{"formula": "SrZr4Tc3Bi", "sg": "P4/nmm", "xc": "r²SCAN", "density ρ [g/cc]": 7.81, "energy above the convex hull of competing phases [meV per atom]": -15, "crystal binding energy relative to isolated atoms [eV/atom]": 5.61, "electronic density of states at the Fermi level N(EF) [per eV per atom]": 0.60}
{"formula": "ZrSnTe", "sg": "P4/nmm", "xc": "r²SCAN+rVV10", "density ρ [g/cc]": 7.71, "crystal binding energy relative to isolated atoms [eV/atom]": 4.81, "electronic density of states at the Fermi level N(EF) [per eV per atom]": 0.22, "experiment": "density 7.826 g/cm³ (tetragonal, calculated from X-ray cell)"}
{"formula": "Pb1 Si15 Ti48", "sg": "P-6m2, #187", "xc": "r²SCAN", "density ρ [g/cc]": 4.85, "energy above the convex hull of competing phases [meV per atom]": 65, "crystal binding energy relative to isolated atoms [eV/atom]": 5.09, "electronic density of states at the Fermi level N(EF) [per eV per atom]": 0.81}
{"formula": "Ag1 Hg2 Zr5", "sg": "P42/mcm, #132", "xc": "GGA-PBEsol", "density ρ [g/cc]": 9.82, "energy above the convex hull of competing phases [meV per atom]": 40, "electronic density of states at the Fermi level N(EF) [per eV per atom]": 0.83}
{"formula": "Ni2 Os1 Ta1", "sg": "P4/mmm, #123", "xc": "r²SCAN", "density ρ [g/cc]": 15.54, "crystal binding energy relative to isolated atoms [eV/atom]": 6.55, "electronic density of states at the Fermi level N(EF) [per eV per atom]": 0.705}
{"formula": "Fe4SiSb2", "sg": "I4/mcm", "xc": "r²SCAN", "density ρ [g/cc]": 7.66, "energy above the convex hull of competing phases [meV per atom]": 221, "crystal binding energy relative to isolated atoms [eV/atom]": 3.97, "electronic density of states at the Fermi level N(EF) [per eV per atom]": 0.48}
{"formula": "Bi1 O2", "sg": "P4/m, #83", "xc": "r²SCAN+rVV10", "density ρ [g/cc]": 6.88, "energy above the convex hull of competing phases [meV per atom]": 194, "crystal binding energy relative to isolated atoms [eV/atom]": 3.69}
{"formula": "Al1 Co1 O3", "sg": "R-3, #148", "xc": "r²SCAN", "density ρ [g/cc]": 5.22, "energy above the convex hull of competing phases [meV per atom]": 49, "crystal binding energy relative to isolated atoms [eV/atom]": 5.64}